[r2SCAN meta-GGA] (110)-oriented SnGeO4 surface (I4_1md, #109), 9.4 Å thick layer: electron affinity = 6.41 eV
[r²SCAN+rVV10] SnSSe (P3m1, #156), 2D sheet, layer count 5 (remark: doubtful): electron affinity = 5.62 eV
[HSE06 hybrid DFT] Cu2S, (001)-oriented film, ~8 Å thick, outermost Cu replaced by Ag: electron affinity = 2.66 eV
[PBE0@PBE] AgSbBr4 (P2/m, #10), 2D sheet, layer count 3: electron affinity = 4.07 eV
[DFT-LDA] Sn2PtS3Se3 (Cm, #8), 2D sheet, layer count 2 (remark: doubtful): electron affinity = 5.06 eV
[revPBE+D3(BJ)] (110)-oriented AlAs surface, 8.0 Å thick layer: electron affinity = 4.21 eV; vs experimental value: AlAs (F-43m): electron affinity 3.5 eV (300 K)
[r2SCAN meta-GGA] W2MoS4Se2, 2D sheet: electron affinity = 4.02 eV
[r2SCAN meta-GGA] CdHgSeTe (P3m1), (11-20) surface, 6.8 Å film: electron affinity = 4.15 eV
[r2SCAN meta-GGA] CdI2, substitutional S impurity at the I site in a sheet, doped with 12.5% sulfur, biaxially strained in-plane by +1% (remark: doubtful): electron affinity = 6.00 eV
[HSE06 hybrid DFT] (11-20)-oriented Zn2SSe surface (P3m1, #156), 3.9 Å thick layer: electron affinity = 2.88 eV
[DFT (PBEsol)] Li4NH (I41/a), (001) surface, 9.8 Å film: electron affinity = 1.43 eV
[DFT (PBEsol)] As2Te3, 2D sheet: electron affinity = 3.74 eV